Computed values

1. P at the symmetric Σ3 (111)[1-10] tilt GB in body-centered cubic Mo, solute concentration per unit boundary area: 1.45 nm⁻²: PBEsol (remark: the same calculation in r2SCAN missed its lab check) E_seg at the most stable site (reference: most stable site in bulk Mo, negative = bound) -1.58 eV